{"formula": "monoclinic HfO2(-111) bearing 2.3 terminal OH and 2.3 bridging OH per nm² (hydroxylated)", "case": "reaction O-H* + BH3 → O-BH2* + H2 (first ligand exchange), 1.31 nm² supercell", "xc": "r2SCAN+rVV10", "remark": "other bonds change too", "length of the newly formed B–O bond in the product [angstrom]": 1.44}